Computed values

Compound & System & Theory & Remark & Quadrupole coupling C_Q of ⁷¹Ga [MHz] \\
\hline
amorphous InGaZnO$_{4}$ with a low mass density of 4.75 g cm⁻³ & Ga atom (bonded to 4 O; 3.96 Å from the defect) at an O vacancy holding one H (charge -1; as H on metal; the missing O was bonded to 2 In and 1 Ga; nearest metals Ga at 1.7 Å, In at 2.6 Å, Ga at 3.2 Å, Zn at 3.3 Å and In at 3.5 Å) & LAK on r2SCAN geometries & such values missed their lab check; a learned potential made the glass; it may ionize in a larger cell; metals trap two of the electrons, and in HSE06 such forms are almost never as stable as charge +1 & 20.3 \\